We ran HSE06 on La3TeS2Br3 (P21/m) and found that its calculated energy gap is 2.95 eV.
We ran rev-vdW-DF2 on tetragonal AcOCl (P4/nmm) and found that its calculated energy gap is 4.25 eV.